Simulation summary

## RbKLi$_{2}$O$_{2}$ (010) surface [No. 12]
r2SCAN+rVV10 results
χ (semilocal DFT): -1.43 eV
IE (semilocal DFT): 1.74 eV

## PbGaF$_{7}$ (110) surface [No. 14]
r2SCAN+rVV10 results
χ (semilocal DFT): 9.16 eV
IE (semilocal DFT): 11.36 eV